Calculated properties

monoclinic HfO2 (P21/c), interstitial Ti, charge +3, spin 1/2, about C1 symmetry, nucleus: O with 1 Ti at 2.15 Å and 4 Hf at 2.20 to 2.44 Å, 2.15 Å from the atom with the most spin by r2SCAN on HSE06 geometries → quadrupolar coupling constant χ of oxygen-17 -2.51 MHz, Voronoi spin population of the atom 0.030 electrons
alpha-quartz SiO2 (P3221), interstitial Cu, charge 0, spin 1/2, about C2 symmetry, nucleus: O with 2 Si at 1.60 to 1.71 Å, 2.5 Å from the atom with the most spin, mean of 2 alike by r2SCAN on HSE06 geometries (remark: this charge is never the stable one) → quadrupolar coupling constant χ of oxygen-17 -4.43 MHz, Voronoi spin population of the atom 0.154 electrons
IGZO (P2/m), zinc-on-gallium antisite, Ga and Zn ordered in rows, charge +1, spin 1, about Cs symmetry, nucleus: O with 2 Ga at 1.91 to 2.15 Å and 2 Zn at 1.97 to 2.01 Å, 2.61 Å from the atom with the most spin, mean of 2 alike by r2SCAN on HSE06 geometries (remark: a mean over unlike nuclei or directions; the sign means little, as η is near 1) → quadrupolar coupling constant χ of oxygen-17 -2.35 MHz
α-alumina, aluminum monovacancy neighboring nitrogen substituting for oxygen, charge -3, spin 1/2, about C1 symmetry, nucleus: O with 4 Al at 1.84 to 1.99 Å, 2.62 Å from the atom with the most spin by r2SCAN on HSE06 geometries → quadrupolar coupling constant χ of oxygen-17 2.19 MHz, Voronoi spin population of the atom 0.042 electrons